Relaxed structures from a DFT study of the reaction Al(CH3)2Cl* → Al(CH3)Cl* + CH3* on Al-terminated Al3Ta(110) precovered with 8.6 CH3 per nm²

They can include metastable forms and reference structures, such as a clean host or a free molecule. Learned potentials proposed many of the starting structures, and made any amorphous part.

A slab (Al66C12H36Ta18), relaxed in rev-vdW-DF2 with the first 48 atoms held:
132
Lattice="10.8783 0 0 -2.7196 12.8247 0 0 0 25" pbc="T T F"
Al 1.36 2.138 6
Al 4.079 2.138 6
Al 6.799 2.138 6
Al 9.518 2.138 6
Al -1.36 6.412 6
Al 1.36 6.412 6
Al 4.079 6.412 6
Al 6.799 6.412 6
Al -1.36 10.687 6
Al 1.36 10.687 6
Al 4.079 10.687 6
Al 6.799 10.687 6
Al 0 0 7.36
Ta 2.72 0 7.36
Al 5.439 0 7.36
Ta 8.159 0 7.36
Ta 0 4.275 7.36
Al 2.72 4.275 7.36
Ta 5.439 4.275 7.36
Al 8.159 4.275 7.36
Al 0 8.55 7.36
Ta 2.72 8.55 7.36
Al 5.439 8.55 7.36
Ta 8.159 8.55 7.36
Al 1.36 2.138 8.72
Al 4.079 2.138 8.72
Al 6.799 2.138 8.72
Al 9.518 2.138 8.72
Al -1.36 6.412 8.72
Al 1.36 6.412 8.72
Al 4.079 6.412 8.72
Al 6.799 6.412 8.72
Al -1.36 10.687 8.72
Al 1.36 10.687 8.72
Al 4.079 10.687 8.72
Al 6.799 10.687 8.72
Ta 0 0 10.079
Al 2.72 0 10.079
Ta 5.439 0 10.079
Al 8.159 0 10.079
Al 0 4.275 10.079
Ta 2.72 4.275 10.079
Al 5.439 4.275 10.079
Ta 8.159 4.275 10.079
Ta 0 8.55 10.079
Al 2.72 8.55 10.079
Ta 5.439 8.55 10.079
Al 8.159 8.55 10.079
Al 1.343 2.156 11.387
Al 6.791 2.161 11.443
Al 1.371 6.399 11.441
Al 4.092 6.452 11.394
Al -1.357 10.641 11.368
Al 4.067 10.694 11.444
Al 4.052 2.146 11.456
Al 9.513 2.133 11.471
Al 6.808 6.422 11.483
Al 9.518 6.389 11.458
Al 1.354 10.669 11.468
Al 6.806 10.688 11.453
Ta 8.107 0.019 12.645
Ta 5.413 4.306 12.738
Ta -0.059 12.781 12.717
Ta 0.014 4.239 12.794
Ta 8.201 8.522 12.848
Ta 2.747 8.567 12.807
Al 2.73 4.26 12.886
Al 0.047 8.487 12.896
Al 5.5 8.724 12.946
Al 8.088 12.792 12.903
Al 5.377 0.072 12.958
Al 8.139 4.177 13.001
Al -1.44 10.664 13.934
Al 1.33 1.992 13.972
Al 4.068 6.373 13.991
Al 6.726 2.151 14.247
Al 9.463 6.237 14.207
Al 1.309 6.427 14.202
Al 4.023 10.983 14.196
Al 9.391 1.843 14.274
Al 4 2.021 14.295
Al 6.74 6.379 14.325
Al 1.259 10.697 14.289
Al 6.686 10.938 14.294
H 0.3 4.303 15.005
H 3.022 8.817 14.959
C 3.807 8.023 15.179
C 8.897 8.995 15.227
C 1.033 3.482 15.27
H 4.735 8.546 15.439
H 1.966 3.981 15.556
H -1.178 8.324 15.55
H 7.952 8.683 15.679
H -1.759 9.923 15.815
C 9.214 5.692 16.143
H 3.392 7.578 16.091
C 3.761 11.496 16.132
C 9.74 1.547 16.232
C 6.788 2.6 16.213
H 0.572 3.035 16.158
C 1.468 6.459 16.224
C 0.951 10.291 16.246
C 3.696 1.935 16.285
H 8.281 5.137 16.271
C 6.311 6.486 16.309
C 6.918 10.944 16.302
H 2.773 11.928 16.333
H 4.49 12.307 16.258
H -0.206 0.994 16.425
H 5.948 3.271 16.435
H -0.866 4.985 16.401
H 0.161 9.552 16.418
H 2.708 1.498 16.497
H 7.716 3.127 16.472
H 5.29 6.802 16.544
H 8.908 0.917 16.574
H 2.397 6.005 16.601
H 1.422 7.5 16.581
H 7.921 11.239 16.647
H 4.452 1.27 16.732
H 6.426 5.476 16.73
H 0.65 5.913 16.699
H 1.86 9.893 16.72
H 6.225 11.681 16.717
H 3.763 2.91 16.791
H 6.676 9.971 16.758
H 0.671 11.214 16.78
H 6.708 1.712 16.857
H 9.732 2.454 16.854
H 9.224 6.51 16.878
H 6.997 7.151 16.859
H 3.96 10.716 16.882
